First-principles data

H-covered Si(110) surface, apart from the reacting sites, reaction SiH3Cl(g) → SiH3* + Cl* (dissociative adsorption) at two bonded surface atoms (bare Si and bare Si), cell cross-section 1.25 nm² parallel to the surface by transition-state theory on rev-vdW-DF2//r2SCAN+rVV10 (remark: r2SCAN+rVV10 missed its lab check on barriers) → log10 of the rate of crossing the barrier in s⁻¹ (from the gas at 1 Torr, per free site, 400 °C) 2.7, log10 of the rate of crossing the barrier in s⁻¹ (from the gas at 1 Torr, per free site, 600 °C) 2.5, log10 of the rate of crossing the barrier in s⁻¹ (from the gas at 1 Torr, per free site, 800 °C) 2.4, log10 of the rate of crossing the barrier in s⁻¹ (from the gas at 1 Torr, per free site, 1000 °C) 2.4, log10 of the rate constant of crossing the barrier in s⁻¹ (from the adsorbed state, 400 °C) 10.6, log10 of the rate constant of crossing the barrier in s⁻¹ (from the adsorbed state, 600 °C) 10.9
α-cristobalite SiO2(101) with a single-silanol surface concentration of 4.9 × 10¹⁴ cm⁻², reaction O-AlMe(OiPr)* + NH2 → O-Al(OiPr)(CH2)* + NH3 (hydrogen abstraction by a radical; following O-H* + AlMe2(OiPr) → O-AlMe(OiPr)* + CH4; the grafted Al is bonded to one O and one OH of the surface), calculated in a cell of 1.63 square nanometers by transition-state theory on r2SCAN+rVV10 (remark: not checked against measurements; a lower path may exist; depends by tenths of an eV on whether the radical is hydrogen-bonded; depends on whether the radical takes a hydrogen bond) → log10 of the rate of crossing the barrier in s⁻¹ (from the gas at 1 Torr, per free site, 100 °C) 1.9, log10 of the rate of crossing the barrier in s⁻¹ (from the gas at 1 Torr, per free site, 200 °C) 2.2, log10 of the rate of crossing the barrier in s⁻¹ (from the gas at 1 Torr, per free site, 300 °C) 2.4, log10 of the rate of crossing the barrier in s⁻¹ (from the gas at 1 Torr, per free site, 400 °C) 2.6